Computed values

We ran DFT-r2SCAN on K2CrO4 (space group Pnma) and found that its ΔE$_{f}$ is -2.1 eV atom⁻¹. In the lab, it shows a formation enthalpy of -1414 kJ/mol. We ran optB86b-vdW on CrF3 (space group R-3c) and found that its ΔE$_{f}$ is -2.8 eV atom⁻¹. Experimentally, it has a formation enthalpy of -1110 kJ/mol (298 K). We ran r2SCANh on α-beryllium monoxide (remark: the highest of several in any direction) and found that its longitudinal-optical (LO) phonon frequency at the Brillouin zone center is 1126 cm⁻¹. Experimentally, it has a zone-centre LO phonon of 1095 cm⁻¹ (wurtzite (bromellite), A1). When InBr (space group Cmcm) is calculated with r2SCAN+rVV10, the ΔE$_{f}$ is -0.7 eV atom⁻¹. When it is measured, the formation enthalpy is -0.908 eV/atom (298 K).